Computed values

GaRuU (P-62m), (10-10) face, 17.4 Å thick film; DFT (PBEsol); density of states within about 0.2 eV of the Fermi level: 1.778 states/eV per atom; spin polarisation near the Fermi level: 50.67 %; largest spin moment on one atom: 1.442 μB